According to r2SCAN, a (110)-oriented film of LiCaCoH6 (roughly 9 Å in thickness, outermost H sites occupied by Br) (remark: doubtful) has a workfunction of 3.44 eV.